SevenNet-l3i5 (machine-learned potential) predicts that NiWF₆ in R-3 has a cell volume per atom of 13.6 Å3/atom.

PBEsol predicts that Be₃Cd₃SeTe₅ in P3m1 has a cell volume per atom of 26.9 Å3/atom.

SCAN+rVV10 predicts that CdZn₂Se₃ in P3m1 (pressurized to 1.5 GPa) has a cell volume per atom of 23.7 Å3/atom.

PBEsol gives Mg₂CdZnSe₄ in I-42m a cell volume per atom of 25.6 Å3/atom.